Q: What does r2SCAN+rVV10 give for MgTiN2 [#187]?
A: The computed Eg is 0.06 eV.

Q: What does G0W0 with the Bethe-Salpeter equation (from r2SCAN) give for sphene (calcium titanium silicate) [#15] (remark: estimated for the indirect exciton, with the direct one at 4.35 eV)?
A: The computed optical energy gap from BSE on top of G0W0 is 4.28 eV.

Task: estimate the HSE result for ThMn4As4 [#10].
Answer: computed min. direct gap 0.19 eV

Task: estimate the rev-vdW-DF2 result for PbHgI4 [#12].
Answer: magnetic moment 0.00 μ_B/atom

Q: What does HSE give for InGa2Se3 [P1]?
A: The computed Eg is 1.57 eV.

Q: What does at 0 K, r2SCAN+rVV10 give for K2TlAsS3 [#8]?
A: The maximum rij^S is 11.79 pm/V, the clamped (n³r)_max is 141.9 pm/V and the max. n³r^S/ε (ε parallel to the field) is 12.63 pm/V.

Task: estimate the HSE result for K4Ba2Bi2O [#139].
Answer: computed Eg 1.23 eV

Q: What does r²SCAN give for SrCaTi2O6 [#63]?
A: The computed Kane energy at the minimum direct band gap is 0.00 eV.

Q: What does G0W0@r2SCAN give for In3Te4Cl [#8] (start: r²SCAN)?
A: The minimum direct band gap Eg (G0W0 on r2SCAN) is 1.61 eV and the lowest direct bandgap relative to the fundamental bandgap (one-shot GW from r2SCAN) is 0.07 eV.

Q: What does phonons alone in r2SCAN, at 300 K give for MoGeSi [#107]?
A: The r2SCAN electron mean free path at room temperature is 35.5 nm.

Q: What does derived from perturbation theory for the dielectric response (r2SCAN) give for TlCuZrSe3 [#63]?
A: The largest principal refractive index is 3.64 and the largest principal component of the Born dynamical charge on zirconium is 8.20 e.

Q: What does linear response in r2SCAN give for Zr2TiMoGa2 [#71]?
A: The electron-phonon coupling strength is 0.47.

Q: What does r²SCAN give for Ca5Ru2Ge [#140]?
A: The magnetic moment is 0.34 μ_B/atom.

Q: What does GGA-PBEsol give for SrCaTl [#62] (wavelength: 300, thickness: 10)?
A: The minimum principal-axis plasma energy ħω_p,min is 1.27 eV, the Ep,mid/Ep,max of the three principal plasma energies is 0.82, the 300 nm reflectivity is 40 %, the plasmonic quality factor −ε1/ε2 at 300 nm is 0.43, the perceptual lightness L* is 82 and the a* value is -4.

Q: What does r2SCAN, static, by perturbation theory give for Rb2PdH3Br3 [#157]?
A: The static powder SHG coefficient is 4.51 pm/V and the maximum static SHG coefficient for parallel polarizations is 8.62 pm/V.

Q: What does r2SCAN+rVV10 give for RbTlCl2 [#123]?
A: The ΔEf is -1.73 eV per atom.